DFT results

Crystal  Space group  Case  Method  Lowest optical-branch frequency at the BZ center (negative for an imaginary mode) [cm⁻¹]
C3N6Sn2Zn  C2/m, no. 12  at 16 GPa  DFT-HSE06  -213.2